Formula; Symmetry; Case; Functional; Result
AgAuCa2; Fm-3m; -; vdW-DF-cx; electronic density of states near the Fermi level (within about 0.4 eV) 0.629 states/eV per atom
CoRu; P3m1; Ir(Co) defect (site 3 of 5), doped with 20% iridium; r2SCAN; "electronic density of states near the Fermi level (within about 0.4 eV) 0.979 states/eV per atom; spin polarisation in the vicinity of the Fermi level -11.74 %; cell spin magnetic moment 7.357 Bohr magnetons; highest spin magnetic moment among all atomic sites 1.922 Bohr magnetons"
CaCu2Zn3; P6/mmm; Ta substituting for Ca, 1 in 6; MS-B86bl; electronic density of states near the Fermi level (within about 0.4 eV) 0.411 states/eV per atom
TiS; P63/mmc; -; HSEsol; electronic density of states near the Fermi level (within about 0.4 eV) 0.354 states/eV per atom
Zr7CN6; C2/m; -; SOGGA; electronic density of states near the Fermi level (within about 0.4 eV) 0.317 states/eV per atom
Pt8Nb; I4/mmm; V(Pt)^{×} defect (next to 1 Nb and 11 Pt), 27-atom simulation cell; PBEsol; electronic density of states near the Fermi level (within about 0.4 eV) 0.784 states/eV per atom
CoRuMnSi; F-43m; V(Co)^{×} defect, 32-atom simulation cell; PBEsol; "electronic density of states near the Fermi level (within about 0.4 eV) 0.614 states/eV per atom; spin polarisation in the vicinity of the Fermi level 80.41 %; cell spin magnetic moment 29.02 Bohr magnetons; highest spin magnetic moment among all atomic sites 2.904 Bohr magnetons"
MoTaS4; P-6m2; Cl(S) defect (next to 3 Mo), 1-in-16 replacement; rev-vdW-DF2; electronic density of states near the Fermi level (within about 0.4 eV) 0.463 states/eV per atom
AuNi5Te8; I-4m2; neutral Te vacancy (next to 4 Ni), 28-atom cell; r2SCAN; electronic density of states near the Fermi level (within about 0.4 eV) 0.561 states/eV per atom
Mo2WTa2S10; Cm; -; r2SCAN; electronic density of states near the Fermi level (within about 0.4 eV) 0.316 states/eV per atom
Ta2GaC MAX phase; P63/mmc; Sb substituting for Ga, 1 in 8; HSE06; electronic density of states near the Fermi level (within about 0.4 eV) 0.312 states/eV per atom
α-ThSi2-type SrSi2; -; Zr(Sr) defect, 1-in-10 replacement; PBEsol; electronic density of states near the Fermi level (within about 0.4 eV) 0.307 states/eV per atom
NiAg6F8; R-3; -; LDA; "electronic density of states near the Fermi level (within about 0.4 eV) 0.354 states/eV per atom; spin polarisation in the vicinity of the Fermi level -54.15 %; highest spin magnetic moment among all atomic sites 1.647 Bohr magnetons"
Cu8Au3; C2/m; V(Cu)^{×} defect (site 3 of 4), 33-atom simulation cell; vdW-DF2; electronic density of states near the Fermi level (within about 0.4 eV) 0.296 states/eV per atom
MoW5Ta4; P4/mmm; Zr(Ta) defect (site 1 of 2), 1-in-16 replacement; SG4; electronic density of states near the Fermi level (within about 0.4 eV) 0.637 states/eV per atom
Y3MgSr3S8; R-3m; C(i)^{×} defect, 30-atom simulation cell; PBEsol; electronic density of states near the Fermi level (within about 0.4 eV) 0.183 states/eV per atom